HSE06 on r2SCAN geometries predicts that Fd-3m Si with [Mn_Si] = 1.5×10²¹ cm⁻³ (3.12% of lattice sites) (without spin-orbit coupling, periodic arrangement of neutral dopant atoms, undoped bulk r2SCAN cell dimensions) (remark: not checked against measurements; its carriers are neither clearly free nor bound; the valence band edge is ill-defined) has a mean energy of the 2nd-lowest spin-minority Mn d-like level in the CB above the VB edge of 3.56 eV, a lower band edge of the second-lowest Mn d minority-spin level in the CB above the VB edge of 3.54 eV, an upper edge of the second-lowest minority-spin Mn d level in the conduction band relative to the VBM of 3.59 eV, a fractional occupancy of the second-lowest Mn d-derived level in the conduction band, minority spin of 0.0 % and a manganese fraction of the second-lowest minority-spin Mn d-derived level in the conduction band of 58 %.